With HSE06-D3(BJ)//r²SCAN+rVV10, we obtain for the reaction [C6H5N]H* + HfCl4 → [C6H5N]HfCl3* + HCl at a full inhibitor layer of aniline (bound by aniline → C6H6N* + H*; 1.7 per nm²), less one molecule per cell, on clean, unfunctionalized surface of amorphous HfO2 (slab cell with a surface area of 1.19 nm²) (remark: not checked against measurements; from a constrained structure, not a true saddle; one patch of a glass that a learned potential made; the reference layer relaxed to a lower form; the true top may be higher) a transition-state energy (relative to the separated reactants) of -1.34 eV and an activation barrier (from the adsorbed state) of 1.96 eV.